Computed values

When Fe4As3PSe4 (P1, No. 1) (P1 ordering, 40% unlike pairs) is calculated with MACE-MPA-0 (machine-learned potential), the relative energy vs. the P1 ordering with 50% heteroatomic pairs is 0.735 meV/atom.
When Ni2BrCl3 (P-1) (P-1 order with 43% unlike pairs) is calculated with B3LYP (remark: doubtful: it includes the strain energy of another functional's geometry), the relative energy vs. the P1 ordering with 50% heteroatomic pairs is -1.305 meV/atom.
We ran r2SCAN+SOC on the Cu-Ag-Al compound Cu3AgAl3 (R3, No. 146) (remark: doubtful: it includes the strain energy of another functional's geometry) and found that its relative energy vs. the P1 ordering with 50% heteroatomic pairs is 10.61 meV/atom.